We ran PBE0-D3(BJ)/SMD//B3LYP-D4 on Si-H oxidation in SiH(GeH3)2-H (SiGe model cluster) by CH3COOOH(aq) (3 additional explicit water molecules, 1 M etchant, single-step oxidation) (remark: this method missed its lab check) and found that its transition-state Gibbs free energy relative to separated reactants, Si-O and H-O formation, Si-H and O-O cleavage and H transfer at 25 °C is 121.1 kJ mol⁻¹.